Computed values

formula & space group & system & method & strain component in the direction normal to (0001) [%] \\
\hline
GeSi2C2Sn & P3m1 & +1.2% isotropic strain within the (0001) plane & GGA-PBEsol & -0.478 \\
MgZnTe2 & P3m1 & +1.6% isotropic strain within the (0001) plane & GGA-PBEsol & -1.103 \\